## Ag2Sr (space group No. 15)
PBEsol results
calculated Eg: 0.00 eV

## Ba2F6Mg (10-10) surface (space group No. 164), slab thickness = 9.9 Å
HSE06 results
calculated Eg: 6.75 eV

## Cl2H2MgO (001) surface (space group No. 62), slab thickness = 11.3 Å
PBEsol+D3(BJ) results
calculated Eg: 2.20 eV

## Nb2CuSi2 (space group Immm), (010) surface, 12.9 Å film
HSE06 results
calculated Eg: 0.00 eV

## Cu4Pt3 (001) surface (space group No. 139), slab thickness = 12.1 Å
HSE06 results
calculated Eg: 0.00 eV

## Mo2RuTi2 (110) surface (space group No. 139), slab thickness = 4.4 Å
HSE06 results
calculated Eg: 0.00 eV

## F3Sn (001) surface (space group No. 225), slab thickness = 4.3 Å
r2SCAN results
calculated Eg: 3.69 eV

## ordered Al0.1In0.3Ga0.6P (space group No. 1)
TASK results
calculated Eg: 2.39 eV

## CNNbTa (11-20) surface (space group No. 156), slab thickness = 6.0 Å
PBEsol results
calculated Eg: 0.00 eV

## Fe4ScSi2 (001) surface (space group No. 136), slab thickness = 5.6 Å
HISS results
calculated Eg: 0.00 eV

## Mn2NPY (100) surface (space group No. 63), slab thickness = 5.4 Å
r2SCAN results
calculated Eg: 0.00 eV

## cubic CZr2 (001) surface, slab thickness = 4.7 Å
r2SCAN results
remark: doubtful: the gap is so narrow that the bands may be crossed or inverted
calculated Eg: 0.08 eV

## In2NTi2 (10-11) surface (space group No. 166), slab thickness = 5.4 Å
r2SCAN+rVV10 results
calculated Eg: 0.00 eV

## Co3Ga2V (101) surface (space group No. 123), slab thickness = 10.4 Å
HSE03 results
calculated Eg: 0.00 eV

## CuMnBiSe3 (space group P21/m), (010) surface, 7.9 Å film
HISS results
remark: not the ground state
calculated Eg: 2.02 eV

## NbSe3TeZr (space group No. 6)
BEEF-vdW results
calculated Eg: 0.00 eV